Calculated properties

Formula & System & Functional & Remark & Result \\
\hline
a free-standing (101) film of 5 cation layers cut from tetragonal (P42/nmc) HfO2 & indexed on a 3.6 × 3.6 × 5.2 Å cell, with 6 H2O taken up on each face per 45 Å² cell & r2SCAN on r2SCAN+rVV10 geometries & not checked against measurements & E$_{form}$ from bulk monoclinic P21/c and free molecular H$_{2}$O at 0 K -81.3 meV per cation; energy of the parent bulk crystal relative to the bulk monoclinic (P21/c) phase 147.5 meV per cation \\
M-phase (P21/c) ZrO$_{2}$ (011) film with 8 layers of metal ions and vacuum on both sides & after adsorption of 1 H$_{2}$O per 38 Å² on each of the two surfaces & LDA on r2SCAN+rVV10 geometries & not checked against measurements & E$_{form}$ from bulk monoclinic P21/c and free molecular H$_{2}$O at 0 K 215.0 meV per cation \\
M-phase (P21/c) Hf$_{0.5}$Zr$_{0.5}$O$_{2}$ (111) film with 5 layers of metal ions and vacuum on both sides & cations ordered in alternating Hf and Zr planes, 2 H$_{2}$O per surface, in-plane cell area 49 Å² & LDA on r2SCAN+rVV10 geometries & not checked against measurements & E$_{form}$ from bulk monoclinic P21/c and free molecular H$_{2}$O at 0 K 74.7 meV per cation \\